- Ag substituting for Ni at the (110) twin boundary in MnP-type NiSi, 1.47 solute atoms per nm²: DFT (PBEsol) (remark: not checked against measurements) energy of segregation from the same kind of site in bulk NiSi to the most stable site (negative if bound) -0.36 eV